Calculated properties

With AMSET without the carriers' screening of phonons (r2SCAN's bands fitted to HSE06's, with spin-orbit coupling), we obtain for indium oxide (InO) in I4/mmm, no. 139 (temperature: 900, bands: hse06, carriers: electrons, doping: 19) a thermoelectric power from AMSET for 10¹⁹ electrons/cm³ at 900 K of -224 uV/K, a peak n-type thermoelectric power factor S²σ at 900 K from AMSET of 4.2 μW/(cm K²), an AMSET-calculated best-axis power factor (PF) at 900 K, maximized over electron concentration of 6.5 μW/(cm K²), a best-to-worst-axis S²σ ratio at 900 K from AMSET, at the electron concentration that maximizes the best-axis S²σ of 2.2 and a ZT at optimal n-type doping (T = 900 K, assumed κL) of 0.29.

With r2SCAN+U, we obtain for CaCo3O(PO4)3 in P21/m a K0 of 103 GPa.